Computed values

[an optimally tuned hybrid (PBE-based, with a spin-orbit correction)] BiSeBr (space group Pnma): calculated optimally tuned hybrid-functional separation between the lowest direct gap and the fundamental gap = 0.09 eV
[r2SCAN+rVV10] Cs2MgScCl6 (space group P-6m2): calculated density = 3.28 g cm⁻³, formation energy with respect to competing phases = 16 meV atom⁻¹, cohesive energy = 3.90 eV atom⁻¹
[r2SCAN+rVV10] La2FeO2Cl4 (space group P-4m2): magnetic moment per atom = 0.0 Bohr magnetons per atom
[DFT-r2SCAN] neodymium hydroxychloride (space group P21/m): formation enthalpy = -2.3 eV atom⁻¹